Formula  Space group  Case  Method  Theoretical maximum gap around the Fermi energy [eV]  Theoretical E_gap (HOMO-LUMO) [eV]
RaFeTeO6  #149  neutral F interstitial (F(i)), simulation box of 27 atoms  r²SCAN+rVV10  0.690  0.000
MgPb3SnS5 (magnesium lead tin sulfide)  #8  -  HSE06 hybrid DFT  0.885  0.885
TeS2  #5  Bi-for-S substitution (BiS), 1 out of 16  HSE06+D3(BJ)  1.216  0.000
MnIn2HfO6 (manganese indium hafnium oxide)  #146  neutral In-site vacancy (VIn) (site 2 of 2), simulation box of 40 atoms  DFT (PBEsol)  0.666  0.115